DFT results

B3LYP-D4/C-PCM with 12 explicit outer waters predicts that [Si(C2O4)2(H2O)2] dissolved in water (octahedral, singlet, ligand bound by 4 carboxyl O; ligand, in any protonation state: oxalate) has a Si–O(ligand carboxyl) bond distance (mean) of 1.784 Å, a mean Si–O(water) bond distance of 1.784 Å, a number of hydrogen bonds donated to outer-sphere water molecules of 4 and a n_HB accepted from outer-shell waters of 5.
B3LYP-D4/C-PCM with 12 explicit outer waters gives the [Si(C3H2O4)(OH)4]²⁻ anion in water (trigonal bipyramidal, singlet, ligand bound by 1 carboxyl O; ligand, in any protonation state: malonate) (remark: a species often fell apart among outer waters) a Si–O(ligand carboxyl) bond distance (mean) of 1.960 Å, an average Si–OH bond length of 1.686 Å, a number of hydrogen bonds donated to outer-sphere water molecules of 2 and a n_HB accepted from outer-shell waters of 8.
B3LYP-D4/C-PCM with 12 explicit outer waters gives the [SiO2(C2H3O2)(OH)]²⁻ anion in water (tetrahedral, singlet, ligand bound by 1 carboxyl O; ligand, in any protonation state: acetate) a Si–O(ligand carboxyl) bond distance (mean) of 1.737 Å, an average Si–O(oxo) bond length of 1.593 Å, an average Si–OH bond length of 1.664 Å, a number of hydrogen bonds donated to outer-sphere water molecules of 1 and a n_HB accepted from outer-shell waters of 9.